Mo(110) (clean surface), reaction Ru(tmm)(CO)3 → C7H5O3Ru* + H* (by C-H scission; Ru(tmm)(CO)3 = tricarbonyl(trimethylenemethane)ruthenium), 1.12 nm² cell | r2SCAN+rVV10 | d_TS(C–H) of the bond cleaved in the reaction 1.61 Å | lower limit of the transition-state imaginary frequency 1085 cm⁻¹ | zero-point energy correction to the transition-state energy relative to the separated reactants -0.35 eV
otherwise clean Si(001)-2×1 with rebonded SB steps, reaction CH3* + H* → CH4(g) (recombinative desorption) at the two atoms of the upper terrace's last dimer (Ge-CH3 and Ge-H), 4.73 nm² cell | r2SCAN+rVV10 (remark: other bonds change too; the steps were kept buckled, though a level form with spins is lower in some methods; the surface rearranged as it relaxed) | d(C–H) at the TS (bond formed) 1.51 Å | TS bond length of the Ge–C bond that is cleaved 2.20 Å | TS bond length of the Ge–H bond that is cleaved 1.92 Å | lower bound on the TS imaginary frequency 1267 cm⁻¹
(0001)-oriented 4H-SiC in which every outermost silicon atom carries one hydrogen atom, etch step (*C)3SiH + CF3(g) → (*C)3Si• + CHF3(g) (CF3• taking H), 0.98 nm² cell | r2SCAN+rVV10 (remark: on the hexagonally stacked one of this polytype's two terraces) | C-H distance at the transition state (a bond that the reaction forms) 1.67 Å | scissile Si–H bond length in the transition structure 1.60 Å | TS imaginary frequency (lower bound) 387 cm⁻¹
otherwise H-covered GaN(0001), with one Sc atom in the nearest like top site that isn't bonded to the site, reaction CH3* + H* → CH4(g) (recombinative desorption) at two neighbouring top atoms (Ga-CH3 and Ga-H), H on three top atoms in four, 1.05 nm² cell | r2SCAN+rVV10 (remark: the surface rearranged as it relaxed) | d(C–H) at the TS (bond formed) 1.35 Å | TS bond length of the Ga–C bond that is cleaved 2.18 Å | TS bond length of the Ga–H bond that is cleaved 1.97 Å | lower bound on the TS imaginary frequency 1062 cm⁻¹
W(110) (clean surface), reaction NMe3 → C3H8N* + H* (by C-H scission; NMe3 = trimethylamine), 1.13 nm² cell | r2SCAN+rVV10 | d_TS(C–H) of the bond cleaved in the reaction 1.46 Å | lower limit of the transition-state imaginary frequency 1076 cm⁻¹ | zero-point energy correction to the transition-state energy relative to the separated reactants -0.12 eV
Rh(111) (clean surface), reaction aniline → C6H6N* + H* (by C-H scission), 0.99 nm² cell | r2SCAN+rVV10 (remark: r2SCAN+rVV10's magnetism here may be an artefact) | d_TS(C–H) of the bond cleaved in the reaction 1.71 Å | lower limit of the transition-state imaginary frequency 829 cm⁻¹
AlN(000-1) with adsorbed H, reaction In(CH3)3(g) + H* → In(CH3)2* + CH4(g) (exchange with a surface group; the molecule's C atom bonds to the surface group's H atom, and the rest of the molecule stays on the surface) at a surface N atom, H on three top atoms in four, 1.00 nm² cell | r2SCAN+rVV10 | d(C–H) at the TS (bond formed) 1.32 Å | TS bond length of the In–C bond that is cleaved 2.54 Å | TS bond length of the N–H bond that is cleaved 1.47 Å | lower bound on the TS imaginary frequency 1173 cm⁻¹
Cu(110) (clean surface), reaction SiMe3(NMe2) → C5H14NSi* + H* (by C-H scission; SiMe3(NMe2) = (dimethylamino)trimethylsilane), 1.08 nm² cell | r2SCAN+rVV10 | d_TS(C–H) of the bond cleaved in the reaction 1.67 Å | lower limit of the transition-state imaginary frequency 947 cm⁻¹ | zero-point energy correction to the transition-state energy relative to the separated reactants -0.15 eV
otherwise hydrogen-terminated Si(001) 2x1 surface, reaction CH3* + H* → CH4(g) (recombinative desorption) at neighbouring atoms of two dimers in one row (Si-CH3 and Si-H), 2.36 nm² cell | r2SCAN+rVV10 | d(C–H) at the TS (bond formed) 1.33 Å | TS bond length of the Si–C bond that is cleaved 2.15 Å | TS bond length of the Si–H bond that is cleaved 2.01 Å | lower bound on the TS imaginary frequency 1136 cm⁻¹
Ru(0001) (clean surface), reaction Ta(NMe2)5 → C10H29N5Ta* + H* (by C-H scission; Ta(NMe2)5 = pentakis(dimethylamido)tantalum), 1.01 nm² cell | r2SCAN+rVV10 | d_TS(C–H) of the bond cleaved in the reaction 1.49 Å | lower limit of the transition-state imaginary frequency 951 cm⁻¹ | zero-point energy correction to the transition-state energy relative to the separated reactants -0.16 eV
GaN(0001) with adsorbed H, reaction In(CH3)3(g) + H* → In(CH3)2* + CH4(g) (exchange with a surface group; the molecule's C atom bonds to the surface group's H atom, and the rest of the molecule stays on the surface) at a surface Ga atom, H on three top atoms in four, 1.05 nm² cell | r2SCAN+rVV10 (remark: other bonds change too) | d(C–H) at the TS (bond formed) 1.37 Å | TS bond length of the In–C bond that is cleaved 2.42 Å | TS bond length of the Ga–H bond that is cleaved 2.01 Å | lower bound on the TS imaginary frequency 1082 cm⁻¹
TiN (100), bare, reaction BuCCH → C6H9* + H* (by C-H scission, on the surface's metal atoms; BuCCH = 1-hexyne), 1.16 nm² cell | r2SCAN+rVV10 | d_TS(C–H) of the bond cleaved in the reaction 1.66 Å | lower limit of the transition-state imaginary frequency 663 cm⁻¹ | zero-point energy correction to the transition-state energy relative to the separated reactants -0.15 eV